{"formula": "the aqueous cleavage of the In-As bond of In(OH)2(H2O)-AsH2 (a cluster model of InAs) by acid hydrolysis with H3O⁺", "case": "4 further explicit waters, etchant at 1 mol/L, hydrolysis", "xc": "LC-ωPBE-D3(BJ)/SMD//B3LYP-D4", "remark": "this method missed its lab check; the metal has fewer neighbors than in many solids, so may react far more easily than its film; the metal may hold too few waters; ωB97M-V's barriers on metals are below measured ones", "Gibbs energy barrier at 25 °C (largest rise from the reactants or any minimum reached first) [kJ/mol]": 74.4, "log10 of the Eyring rate per bond in s⁻¹ (25 °C, 1 mol/L of etchant)": -0.2}
{"formula": "aqueous reaction of the HF2⁻ ion with ZrF3-NH2 (a model cluster for the oxidised surface of zirconium nitride) that breaks the Zr–N bond", "case": "3 further explicit waters, etchant at 1 mol/L, a path on which the metal first binds the new group", "xc": "ωB97M-V/SMD//B3LYP-D4", "remark": "this method missed its lab check; the metal has fewer neighbors than in many solids, so may react far more easily than its film; the metal may hold too few waters; ωB97M-V's barriers on metals are below measured ones", "Gibbs energy barrier at 25 °C (largest rise from the reactants or any minimum reached first) [kJ/mol]": 42.8, "log10 of the Eyring rate per bond in s⁻¹ (25 °C, 1 mol/L of etchant)": 5.3}
{"formula": "oxidation of the Si-Si bond in the silicon cluster model Si(SiH3)2F-SiH3 by aqueous H2O2/NH3", "case": "3 further explicit waters, etchant at 1 mol/L, its parts already together, multistep oxidation", "xc": "r2SCAN-D4/SMD//B3LYP-D4", "remark": "this method missed its lab check", "Gibbs energy barrier at 25 °C (largest rise from the reactants or any minimum reached first) [kJ/mol]": 24.5, "log10 of the Eyring rate per bond in s⁻¹ (25 °C, 1 mol/L of preassociated etchant)": 8.5}
{"formula": "the aqueous cleavage of the Si-O bond of Si(OSiH3)2(O⁻)-OSiH3 (a cluster model of SiO2 in an alkali) by water", "case": "3 further explicit waters, in pure water, associative path", "xc": "ωB97M-V/C-PCM//B3LYP-D4", "remark": "this method missed its lab check", "Gibbs energy barrier at 25 °C (largest rise from the reactants or any minimum reached first) [kJ/mol]": 66.2, "log10 of the Eyring rate per bond in s⁻¹ (25 °C, in pure water)": 1.2}
{"formula": "SiH(SiH3)2-H + F⁻ (aqueous Si-H cleavage, Si cluster model)", "case": "no further explicit waters, etchant at 1 mol/L, associative path", "xc": "DLPNO-CCSD(T)/CBS//B3LYP-D4 plus ωB97M-V/SMD solvation", "remark": "this method missed its lab check; rough, as its top isn't a saddle; with so few waters the barrier may be far off", "Gibbs energy barrier at 25 °C (largest rise from the reactants or any minimum reached first) [kJ/mol]": 86.0, "log10 of the Eyring rate per bond in s⁻¹ (25 °C, 1 mol/L of etchant)": -2.3}
{"formula": "aqueous cleavage of the Si-O bond of SiF-O at a bridgehead of the cage Si(OSiH2O)3SiH (a cluster model of SiO2) by H3PO4", "case": "3 further explicit waters, etchant at 1 mol/L, associative path", "xc": "LC-ωPBE-D3(BJ)/SMD//B3LYP-D4", "remark": "this method missed its lab check", "Gibbs energy barrier at 25 °C (largest rise from the reactants or any minimum reached first) [kJ/mol]": 58.7, "log10 of the Eyring rate per bond in s⁻¹ (25 °C, 1 mol/L of etchant)": 2.5}
{"formula": "HF2⁻-induced splitting of the Si–N bond of the water-solvated silicon nitride cluster Si(NH2)2(OH)-NHSiH3", "case": "1 further explicit water, etchant at 1 mol/L, an alternative to the lowest path found, associative path", "xc": "ωB97M-V/SMD//B3LYP-D4", "remark": "this method missed its lab check; with so few waters the barrier may be far off; ωB97M-V's Si-N barriers are far below those from measured etch rates", "Gibbs energy barrier at 25 °C (largest rise from the reactants or any minimum reached first) [kJ/mol]": 72.9}
{"formula": "aqueous H2O2 oxidation, with HCl participating, of the Ge–Si bond in a cluster mimicking SiGe (Ge(OH)3-SiH3)", "case": "3 further explicit waters, etchant at 1 mol/L, its parts already together, multistep oxidation", "xc": "ωB97M-V/C-PCM//B3LYP-D4", "remark": "this method missed its lab check; ωB97M-V's barriers for Ge and SiGe are far above those from measured etch rates", "Gibbs energy barrier at 25 °C (largest rise from the reactants or any minimum reached first, even off the path) [kJ/mol]": 91.5, "log10 of the Eyring rate per bond in s⁻¹ (25 °C, 1 mol/L of preassociated etchant)": -3.2}
{"formula": "reaction of the F⁻ anion with GeH2(SiH3)–SiH3 (model compound for SiGe) that cleaves the Ge–Si linkage in water", "case": "2 further explicit waters, etchant at 1 mol/L, direct path with no adduct", "xc": "r2SCAN-D4/SMD//B3LYP-D4", "remark": "this method missed its lab check; ωB97M-V's barriers for Ge and SiGe are far above those from measured etch rates", "Gibbs energy barrier at 25 °C (largest rise from the reactants or any minimum reached first) [kJ/mol]": 159.0, "log10 of the Eyring rate per bond in s⁻¹ (25 °C, 1 mol/L of etchant)": -15.1}
{"formula": "edge-site SiF2-Si bond of a Si10 cluster model of H-terminated Si(100), oxidized in water by a H2O2 + NH3 mixture", "case": "3 further explicit waters, etchant at 1 mol/L, its parts already together, multistep oxidation", "xc": "LC-ωPBE-D3(BJ)/SMD//B3LYP-D4", "remark": "this method missed its lab check", "Gibbs energy barrier at 25 °C (largest rise from the reactants or any minimum reached first) [kJ/mol]": 35.5, "log10 of the Eyring rate per bond in s⁻¹ (25 °C, 1 mol/L of preassociated etchant)": 6.6}
{"formula": "OH⁻-mediated Si–O bond scission in the SiO2 model cluster Si(OH)F2-OSiH3 in water", "case": "no further explicit waters, etchant at 1 mol/L, associative path", "xc": "LC-ωPBE-D3(BJ)/SMD//B3LYP-D4", "remark": "this method missed its lab check; with so few waters the barrier may be far off", "Gibbs energy barrier at 25 °C (largest rise from the reactants or any minimum reached first) [kJ/mol]": 74.6, "log10 of the Eyring rate per bond in s⁻¹ (25 °C, 1 mol/L of etchant)": -0.3}
{"formula": "aqueous oxidation of the Si-H bond of Si(SiH3)F2-H (a cluster model of silicon) by H2O2 with F⁻", "case": "3 further explicit waters, etchant at 1 mol/L, its parts already together, multistep oxidation", "xc": "PBE0-D3(BJ)/SMD//B3LYP-D4", "remark": "this method missed its lab check", "Gibbs energy barrier at 25 °C (largest rise from the reactants or any minimum reached first, even off the path) [kJ/mol]": 58.4, "log10 of the Eyring rate per bond in s⁻¹ (25 °C, 1 mol/L of preassociated etchant)": 2.6}
{"formula": "aqueous reaction of the OH⁻ ion with GeF3-NHGe(OH)3 (a model cluster for the oxidised surface of germanium nitride) that breaks the Ge–N bond", "case": "3 further explicit waters, etchant at 1 mol/L, an alternative to the lowest path found, associative path", "xc": "ωB97M-V/C-PCM//B3LYP-D4", "remark": "this method missed its lab check; rough, as a constrained structure stands in for a saddle", "Gibbs energy barrier at 25 °C (largest rise from the reactants or any minimum reached first) [kJ/mol]": 43.0}
{"formula": "aqueous cleavage of the Si-H bond of SiH(NH2)2-H (a cluster model of hydrogen-rich nitride or polysilazane) by F⁻", "case": "3 further explicit waters, etchant at 1 mol/L, associative path", "xc": "ωB97M-V/C-PCM//B3LYP-D4", "remark": "this method missed its lab check", "Gibbs energy barrier at 25 °C (largest rise from the reactants or any minimum reached first) [kJ/mol]": 82.9, "log10 of the Eyring rate per bond in s⁻¹ (25 °C, 1 mol/L of etchant)": -1.7}
{"formula": "Si–C bond cleavage in the SiC or SiCO cluster model Si(OH)3-CH2Si(OH)3 by HF2⁻ in aqueous solution", "case": "3 further explicit waters, etchant at 1 mol/L, associative path", "xc": "ωB97M-V/C-PCM//B3LYP-D4", "remark": "this method missed its lab check", "Gibbs energy barrier at 25 °C (largest rise from the reactants or any minimum reached first) [kJ/mol]": 139.1, "log10 of the Eyring rate per bond in s⁻¹ (25 °C, 1 mol/L of etchant)": -11.6}
{"formula": "In(OH)2(H2O)-AsH2 + H2O2 reaction in water (In–As bond oxidation, cluster model of InAs)", "case": "1 further explicit water, etchant at 1 mol/L, an alternative to the lowest path found, multistep oxidation", "xc": "ωB97M-V/C-PCM//B3LYP-D4", "remark": "this method missed its lab check; probably too high, as this functional overestimates saddles with a long O-O bond; the metal has fewer neighbors than in many solids, so may react far more easily than its film; the metal may hold too few waters; ωB97M-V's barriers on metals are below measured ones", "Gibbs energy barrier at 25 °C (largest rise from the reactants or any minimum reached first) [kJ/mol]": 130.8}